Simulation summary

HfO₂, (100) thin film, film thickness ~9 Å
functional: DFT (LDA)
a: 3.527 Å
cell length b: 5.075 Å
mean distance to the closest neighbouring atom: 2.040 Å
thickness t measured between outermost atomic centres: 7.205 Å